Simulation summary

Task: estimate the MACE-MPA-0 (machine-learned potential) result for orthorhombic ordered In0.5Ga0.5Se0.5Te0.5 [Ima2] (+1.5% biaxial strain in (001), no Poisson relaxation).
Answer: ΔE vs. the undeformed cell 2.518 meV/atom and direction-averaged in-plane stress σ_ip (positive for tension) 0.870 GPa